Crystal, Symmetry, Case, Method, Surface energy [J/m2]
barium lanthanum copper sulfide (BaLaCuS3), Pnma, "(101) surface, top layer Ba, then S, S and S", r²SCAN, 0.62
Y6RuO12, R-3, "(0001) surface, ending in 3 O over 3 O and 3 Y", r²SCAN, 0.84
(100) pyrite-type PtSb2 surface, -, "top layer Sb, then Pt", r²SCAN, 0.84
bismuth indium sulfide (BiInS3), Pnma, "(001) surface, top layer S, then Bi", r²SCAN+rVV10, 0.28
(11-20) Chevrel-phase Mo3Se4 surface, -, "top layer Se, then Se", r²SCAN, 0.42
hafnium molybdenum oxide (Hf2MoO6), P-1, "(01-1) surface, top layer O, then O and Hf2MoO2", r²SCAN+U, 0.95
Mn2O(BO3), P21/c, "(12-1) surface, ending in O over O, O and 2 O", r²SCAN+U, 0.63
Sc-Rh-In compound Sc5Rh2In4, Pbam, "(010) surface, top layer a half layer of Sc, then In", r²SCAN, 1.36
La-Pd-Ga compound LaPdGa, Pnma, "(101) surface, top layer La, then Pd, La and Ga", r²SCAN, 0.89
yttrium ruthenium silicide (YRu2Si2), I4/mmm, "(101) surface, top layer Si, then Ru", r²SCAN, 2.33
(121) perovskite TlCrO3 surface, -, "top layer O, then 2 O", r²SCAN+U, 1.28
Ta-Fe-Ru compound TaFeRu2, Fm-3m, "(110) surface, top layer TaFeRu2, then TaFeRu2", r²SCAN, 2.80
lanthanum palladium tin germanide (LaPdSnGe), Cmcm, "(131) surface, top layer Pd, then LaSn", r²SCAN, 0.88
barium platinum germanide (BaPtGe), P213, "(110) surface, top layer Ba, then BaPtGe", r²SCAN, 0.84
La-Rh-Al compound La2RhAl3, P63/mmc, "(0001) surface, top layer a half layer of Rh, then La", r²SCAN, 1.33
TaCoP, Pnma, "(001) surface, ending in Ta over P", r²SCAN, 2.63